Relaxed structures from a DFT study of interstitial O near the interface of Al2O3 on 4H-SiC(0001)

They can include metastable forms and reference structures, such as a clean host or a free molecule. Learned potentials proposed many of the starting structures, and made any amorphous part.

A periodic cell (Al100C150H8O163Si150, charge -2), relaxed in HSE06:
571
Lattice="10.6706 11.0892 0 -11.5242 11.0892 0 0.2194 0.2714 24.2736" pbc="T T T"
C -7.281 15.464 0.034
C -3.36 11.87 0.114
C -3.788 3.715 0.235
C -4.612 6.629 0.226
C 3.421 7.498 0.246
C 0.423 8.181 0.185
C -5.518 9.598 0.196
C 5.569 9.617 0.222
C 7.716 11.858 0.179
C -1.208 14.151 0.226
C -4.223 14.809 0.227
C 3.847 15.504 0.189
C -0.02 19.252 0.215
C 1.267 5.178 0.296
C -7.684 7.483 0.269
C -2.432 8.892 0.255
C -8.544 10.406 0.309
C 2.566 10.459 0.277
C -0.383 11.16 0.29
C -6.394 12.56 0.296
C 4.732 12.583 0.336
C -9.407 13.224 0.307
C -5.058 17.744 0.254
C -2.874 19.988 0.291
C -0.814 2.954 0.41
C -1.646 5.937 0.414
C -11.486 11.123 0.35
C 1.778 13.406 0.376
C 0.85 16.301 0.377
C -2.087 17.042 0.44
Si 4.707 6.128 0.709
Si 2.589 3.886 0.793
Si -6.367 6.17 0.762
Si 1.693 6.964 0.824
Si -4.215 8.378 0.797
Si 6.869 8.382 0.825
Si -5.063 11.336 0.79
Si 6.033 11.329 0.846
Si -2.935 13.592 0.792
Si -5.962 14.327 0.772
Si -3.376 5.419 0.913
Si -7.194 9.176 0.903
Si 3.9 9.181 0.905
Si 0.856 9.87 0.88
Si -2.115 10.664 0.852
Si 8.975 10.652 0.888
Si 0.02 12.91 0.885
Si 8.115 13.553 0.906
Si 5.167 14.336 0.855
Si -3.82 16.513 0.908
Si 1.262 18.076 0.873
Si 0.429 20.922 0.923
Si 0.482 1.739 1.033
Si -0.391 4.697 1.043
Si -1.192 7.671 0.973
Si -8.096 12.113 0.97
Si 3.045 12.138 0.991
Si 2.197 15.123 1.006
Si -1.635 18.761 0.999
Si -0.835 15.807 1.059
C 2.59 3.967 2.733
C -6.37 6.203 2.708
C 4.712 6.185 2.671
C 1.737 6.933 2.741
C -4.2 8.415 2.718
C 6.888 8.417 2.738
C -5.068 11.365 2.717
C -2.936 13.589 2.727
C -5.948 14.332 2.711
C -3.374 5.447 2.799
C -1.227 7.679 2.832
C -7.218 9.174 2.784
C 3.871 9.178 2.779
C -10.206 9.886 2.811
C 0.901 9.898 2.771
C -2.086 10.648 2.753
C 9.005 10.645 2.787
C 6.02 11.363 2.759
C -8.063 12.105 2.833
C 3.032 12.123 2.835
C 0.054 12.871 2.781
C 8.135 13.578 2.803
C 5.161 14.336 2.765
C -3.809 16.536 2.795
C 1.311 18.032 2.784
C 0.46 1.751 2.884
C -0.392 4.706 2.877
C 2.179 15.094 2.854
C -0.819 15.809 2.891
C -1.662 18.77 2.857
Si 3.025 5.694 3.35
Si 5.163 7.907 3.346
Si -4.655 13.1 3.344
Si 0.914 3.479 3.45
Si -2.113 4.211 3.448
Si -5.092 4.975 3.393
Si 0.052 6.447 3.442
Si -2.947 7.182 3.406
Si -5.922 7.926 3.36
Si -8.919 8.664 3.422
Si 2.171 8.654 3.395
Si -0.811 9.416 3.407
Si -3.795 10.144 3.37
Si 7.297 10.136 3.399
Si -6.766 10.887 3.408
Si 4.324 10.88 3.423
Si 1.315 11.621 3.415
Si -1.669 12.372 3.391
Si 9.415 12.358 3.45
Si 6.433 13.092 3.408
Si -7.638 13.848 3.392
Si 3.471 13.857 3.44
Si -2.544 15.301 3.431
Si -5.531 16.05 3.363
Si 2.611 16.828 3.418
Si -3.382 18.266 3.416
Si -1.243 20.502 3.441
Si -9.769 11.607 3.452
Si 0.472 14.58 3.462
Si -0.379 17.547 3.466
C 0.91 3.492 5.332
C -2.097 4.227 5.331
C 3.033 5.708 5.269
C 0.051 6.45 5.321
C -2.945 7.192 5.3
C -5.924 7.928 5.273
C 5.164 7.917 5.264
C 2.179 8.659 5.291
C -0.806 9.418 5.296
C -3.794 10.145 5.274
C 7.297 10.14 5.297
C -6.773 10.884 5.3
C 4.314 10.882 5.308
C -9.767 11.615 5.332
C 1.325 11.622 5.303
C -1.66 12.373 5.292
C 9.423 12.366 5.335
C -4.652 13.102 5.264
C 6.435 13.099 5.305
C -7.633 13.848 5.295
C 3.466 13.848 5.323
C 0.479 14.582 5.337
C -2.524 15.316 5.319
C -5.514 16.062 5.272
C 5.586 16.068 5.295
C 2.614 16.814 5.314
C -0.373 17.546 5.342
C -3.374 18.278 5.307
C 1.759 19.755 5.316
C -1.237 20.508 5.325
Si 0.474 1.764 5.939
Si 2.62 3.991 5.927
Si -0.378 4.723 5.941
Si -3.375 5.471 5.928
Si 4.737 6.197 5.909
Si 1.762 6.934 5.922
Si -1.235 7.69 5.918
Si -4.225 8.427 5.918
Si 6.866 8.415 5.92
Si 3.888 9.149 5.913
Si -7.199 9.162 5.924
Si 0.904 9.893 5.919
Si -2.091 10.647 5.909
Si 8.999 10.641 5.94
Si -5.071 11.378 5.909
Si 6.019 11.371 5.927
Si -8.055 12.12 5.922
Si 3.034 12.117 5.926
Si 0.049 12.854 5.93
Si -2.954 13.594 5.919
Si 8.139 13.594 5.945
Si -5.924 14.341 5.908
Si 5.173 14.345 5.932
Si 2.187 15.085 5.941
Si -0.81 15.817 5.942
Si -3.808 16.554 5.92
Si 4.32 17.305 5.931
Si -1.666 18.78 5.936
Si 0.477 20.984 5.944
Si 1.335 18.038 5.952
C 0.477 1.768 7.819
C 2.624 3.993 7.817
C -0.378 4.726 7.822
C -3.364 5.48 7.809
C 4.746 6.202 7.81
C 1.763 6.933 7.81
C -1.231 7.697 7.795
C -4.226 8.431 7.81
C 6.869 8.422 7.808
C -7.203 9.168 7.819
C 3.889 9.157 7.808
C 0.913 9.891 7.802
C -2.087 10.65 7.794
C 9.002 10.648 7.819
C -5.076 11.377 7.798
C 6.016 11.372 7.808
C -8.055 12.127 7.806
C 3.039 12.123 7.808
C 0.061 12.856 7.811
C -2.948 13.598 7.81
C 8.137 13.601 7.829
C -5.91 14.349 7.803
C 5.181 14.353 7.816
C 2.192 15.085 7.826
C -0.801 15.823 7.822
C -3.79 16.566 7.803
C 4.323 17.308 7.823
C 1.338 18.034 7.836
C -1.659 18.788 7.813
C 0.481 20.982 7.823
Si -0.817 2.995 8.435
Si -1.655 5.98 8.438
Si 3.466 7.432 8.446
Si 0.479 8.163 8.435
Si -2.516 8.925 8.432
Si -8.484 10.405 8.447
Si 2.615 10.4 8.441
Si -0.369 11.122 8.417
Si -3.382 11.868 8.432
Si 7.711 11.869 8.448
Si -6.343 12.625 8.428
Si 4.75 12.622 8.428
Si -9.334 13.36 8.436
Si 1.771 13.358 8.447
Si -1.231 14.089 8.416
Si 3.901 15.582 8.449
Si -2.085 17.07 8.444
Si -2.949 20.011 8.447
Si -0.802 22.214 8.436
Si 1.336 5.211 8.452
Si -4.635 6.705 8.46
Si 5.593 9.647 8.455
Si -5.501 9.659 8.468
Si -4.21 14.858 8.457
Si 6.881 14.863 8.465
Si -7.192 15.565 8.46
Si 0.91 16.311 8.463
Si -5.068 17.785 8.455
Si 3.043 18.541 8.467
Si 0.05 19.258 8.46
C -0.834 2.986 10.311
C -1.636 6.003 10.307
C -4.624 6.703 10.348
C 3.458 7.429 10.342
C 0.49 8.156 10.327
C -2.517 8.938 10.309
C 8.576 8.938 10.324
C -8.488 10.421 10.34
C 2.619 10.416 10.342
C -0.358 11.113 10.295
C -3.398 11.868 10.326
C 7.69 11.869 10.34
C -6.347 12.639 10.297
C 4.755 12.639 10.296
C -9.338 13.369 10.332
C -1.224 14.087 10.288
C 3.905 15.579 10.342
C -2.058 17.097 10.314
C -5.057 17.786 10.342
C -0.797 22.206 10.315
C 1.336 5.197 10.354
C 5.584 9.643 10.353
C -5.51 9.656 10.381
C 1.784 13.367 10.361
C -4.182 14.885 10.368
C 6.89 14.891 10.378
C -7.186 15.554 10.374
C 0.918 16.302 10.367
C 3.04 18.545 10.367
C 0.065 19.253 10.354
Si -2.93 13.595 10.848
Si 0.469 1.764 10.89
Si -0.401 4.725 10.927
Si 3.878 9.15 10.946
Si 0.918 9.874 10.926
Si -2.086 10.656 10.894
Si 9.001 10.661 10.914
Si -8.048 12.155 10.92
Si 0.056 12.848 10.874
Si 8.12 13.595 10.9
Si 5.191 14.353 10.939
Si -0.818 15.828 10.926
Si 4.341 17.312 10.948
Si 0.485 20.978 10.947
Si 2.621 3.985 10.966
Si -3.3 5.544 11.035
Si 4.765 6.206 10.952
Si 1.756 6.91 10.958
Si -1.231 7.725 10.951
Si -4.214 8.425 10.997
Si 6.875 8.419 10.992
Si -7.224 9.187 10.996
Si -5.124 11.39 10.988
Si 5.976 11.371 10.971
Si 3.075 12.144 10.955
Si -5.872 14.332 10.991
Si 2.208 15.094 10.961
Si -3.726 16.636 11.039
Si 1.342 18.018 10.984
Si -1.656 18.82 10.969
H 0.482 1.735 12.367
H 4.729 6.205 12.443
H 0.05 12.805 12.35
H 4.312 17.281 12.441
O -0.505 4.674 12.507
O -1.965 10.748 12.524
O 9.099 10.775 12.546
O -2.93 13.512 12.507
O -0.898 15.8 12.512
O 2.666 3.971 12.649
O 1.837 6.871 12.62
O -1.325 7.916 12.602
O -4.156 8.283 12.591
O 6.92 8.318 12.59
O 3.749 9.231 12.6
O -7.388 9.313 12.644
O 0.91 9.68 12.567
O 5.75 11.388 12.591
O -5.344 11.468 12.611
O -8.001 12.233 12.575
O 3.224 12.217 12.626
O 7.993 13.552 12.557
O -5.747 14.228 12.624
O 5.164 14.277 12.605
O 2.36 15.12 12.639
O 1.454 17.99 12.648
O -1.748 19.028 12.621
O 0.463 20.797 12.591
O -3.052 5.704 12.666
O -3.496 16.854 12.658
Al 4.274 10.805 13.465
Al -3.378 18.585 13.544
Al -1.765 4.206 13.638
Al -2.937 7.477 13.562
Al -6.844 11.024 13.591
Al -4.423 13.512 13.598
Al 3.534 13.966 13.609
Al 2.037 8.489 13.653
Al -0.867 9.48 13.664
Al -1.861 12.196 13.686
Al 9.131 12.201 13.741
Al -2.04 15.268 13.708
Al 1.685 19.699 13.666
Al -1.318 20.605 13.696
Al 6.477 13.525 13.778
Al -8.056 13.729 13.797
Al 2.518 5.409 13.939
Al 2.194 16.602 13.919
O -1.103 13.77 14.146
O -0.833 2.698 14.162
O -0.505 11.193 14.338
O 10.494 11.218 14.413
O -3.496 12.157 14.516
O -3.658 14.882 14.535
O -3.364 3.846 14.589
O -2.351 8.974 14.593
O 2.771 10.187 14.577
O -8.337 10.269 14.645
O 7.53 12.167 14.589
O -6.781 12.736 14.621
O -2.785 20.054 14.611
O 2.904 7.085 14.708
O 0.515 8.796 14.749
O -9.527 12.915 14.715
O 4.744 13.078 14.655
O 3.537 15.531 14.735
O 2.51 18.274 14.732
O 3.794 4.28 14.761
Al 1.199 11.158 14.815
O 1.745 12.894 14.753
O 0.124 20.055 14.825
Al -10.014 11.081 14.929
O 0.891 15.744 14.936
O 1.2 4.613 14.969
O -1.341 5.332 15.013
Al 0.398 13.988 15.015
Al 0.625 2.887 15.079
O -5.833 10.375 15.111
O 5.208 10.476 15.124
O -1.712 16.39 15.105
O -3.453 6.898 15.24
O -3.858 17.974 15.214
Al -3.118 5.21 15.726
Al -4.367 11.225 15.695
Al -3.619 16.281 15.666
Al 6.726 11.215 15.775
Al 0.104 5.573 16.004
Al -0.218 16.682 15.969
Al -7.186 9.662 16.076
Al 3.885 9.654 16.065
Al -2.932 8.479 16.201
Al -3.32 19.518 16.227
Al -6.74 12.54 16.339
Al 4.394 12.537 16.279
Al -7.083 15.52 16.389
Al 4.054 15.545 16.424
Al 2.864 7.205 16.468
O 0.685 10.783 16.549
O -5.27 15.539 16.496
Al 2.448 18.337 16.498
O 0.993 6.964 16.594
Al 0.418 8.684 16.574
O -0.355 13.556 16.601
O 0.597 18.083 16.603
O -0.067 2.473 16.685
O -10.42 10.867 16.707
O -5.028 12.606 16.705
Al 0.015 19.826 16.669
O 4.563 8.045 16.829
O 2.36 8.941 16.827
O 5.848 15.527 16.785
O -6.546 8.051 16.869
O -8.74 8.986 16.876
O -3.687 10.114 16.881
O 7.396 10.052 16.9
O 6.061 12.546 16.896
O 3.537 11.174 16.995
O -1.361 8.557 17.104
O -7.449 11.136 17.093
O 3.676 13.924 17.149
O -1.767 19.661 17.123
O 3.275 5.593 17.247
O -7.396 13.938 17.206
O -2.153 5.16 17.296
O -2.786 16.032 17.324
O 2.838 16.677 17.256
Al -4.407 14.172 17.422
Al -0.088 12.1 17.535
O -0.088 15.897 17.614
O 0.37 4.823 17.663
O -3.808 7.573 17.705
Al 6.504 14.108 17.736
Al -1.402 14.662 17.666
O -4.213 18.546 17.697
Al 0.35 1.149 17.812
Al 1.981 10.52 17.813
O -2.791 13.551 17.81
Al -0.94 3.63 17.86
Al -9.035 10.601 17.86
O -2.483 2.76 18.22
Al 5.655 7.797 18.224
Al -2.466 6.575 18.308
Al -5.469 7.865 18.262
Al 1.911 5.25 18.437
O -9.471 12.31 18.433
O 1.493 12.258 18.36
Al 1.469 16.312 18.414
Al -3.045 17.421 18.422
O -1.275 11.237 18.532
O 0.621 9.147 18.563
O 9.7 11.303 18.583
Al 2.916 13.263 18.6
Al -3.974 10.381 18.658
Al 7.165 10.37 18.686
Al -8.104 13.383 18.74
O 0.148 20.123 18.652
Al -1.162 9.186 18.909
O 5.585 9.523 18.892
O -5.541 9.576 18.947
Al -1.632 20.055 18.947
O -5 14.582 19.015
O 2.44 3.7 19.22
O -0.845 13.759 19.196
O 1.972 14.695 19.191
O -0.247 2.59 19.252
O 2.684 10.128 19.346
Al -2.283 12.555 19.308
O -1.292 7.35 19.365
O -8.387 10.081 19.387
Al 8.795 12.594 19.448
O 5.753 14.597 19.374
O -1.784 18.237 19.353
O -5.757 6.527 19.539
O 5.376 6.481 19.534
O -4.046 11.985 19.472
O 6.965 11.965 19.533
O 4.22 12.301 19.473
O 1.755 6.63 19.613
O 8.22 9.338 19.612
O -2.845 9.445 19.59
O -6.798 12.399 19.603
O -3.027 5.643 19.697
Al 4.328 10.458 19.714
O 1.286 17.544 19.691
Al 1.854 8.511 19.771
Al -6.785 10.576 19.782
O -3.518 16.579 19.868
Al 1.378 19.585 19.854
Al -4.651 5.179 19.952
Al 0.62 13.956 20.107
Al -5.223 16.042 20.105
Al -5.356 13.339 20.233
Al 1.259 2.936 20.395
Al 5.537 13.151 20.439
O 3.529 8.344 20.516
O -7.71 8.187 20.609
Al -1.752 6.431 20.842
O 0.574 4.499 20.929
O -6.379 14.772 20.929
Al -2.15 17.361 20.925
Al 4.49 7.048 21.027
O -0.831 9.732 21.007
O 1.116 12.482 21.045
O -1.327 20.735 21.032
Al -6.701 6.945 21.108
O -10.277 12.356 21.084
O 9.099 12.211 21.229
O -1.87 12.268 21.156
O 0.285 15.268 21.206
Al 1.531 5.995 21.352
Al 8.49 9.235 21.424
Al -2.569 9.286 21.39
Al 1.066 16.926 21.422
O 1.423 8.972 21.507
O -6.605 10.339 21.524
O 4.523 10.454 21.488
Al 10.597 11.318 21.522
Al -0.351 11.404 21.497
O 0.935 20.153 21.547
O 3.371 5.772 21.584
O 3.993 13.672 21.603
O 2.988 16.587 21.626
O -0.163 6.88 21.723
O -2.879 7.524 21.654
O -4.221 13.492 21.74
O -0.523 17.921 21.707
O 2.709 2.982 21.841
O -4.681 5.184 21.786
O 6.766 13.471 21.815
O -3.175 18.562 21.75
O -2.007 4.923 21.932
O -5.394 7.904 21.901
O 5.796 7.99 21.856
O -3.839 10.422 21.95
O -4.928 16.416 21.931
Al 3.045 9.388 22.038
O 7.249 10.412 21.995
O -2.237 15.792 22.03
Al -8.104 9.403 22.101
Al 2.588 12.552 22.128
Al 3.979 4.177 22.204
Al -3.243 12.088 22.349
Al -0.338 4.584 22.436
Al 7.8 12.084 22.44
Al -3.447 4 22.53
Al -0.033 8.569 22.497
Al -5.339 9.627 22.505
Al 5.742 9.663 22.531
Al -3.855 15.114 22.539
Al -0.466 19.592 22.507
Al -4.207 6.82 22.559
Al 3.515 15.173 22.619
Al -4.584 17.987 22.61
Al -9.423 12.62 22.739
Al -0.667 15.303 22.74
O 1.171 5.328 23.147
O -7.611 8.041 23.136
O 3.597 8.147 23.125
O -1.756 9.168 23.131
O -8.46 10.949 23.123
O 2.718 10.974 23.05
O -0.613 3.086 23.238
O -0.046 11.44 23.151
O -11.032 11.561 23.2
O 2.189 13.905 23.2
O 0.792 16.362 23.236
O -2.174 20.328 23.176
H -6.264 12.798 23.474
H 4.938 12.845 23.515
H -1.422 6.309 23.602
H -1.807 17.36 23.626
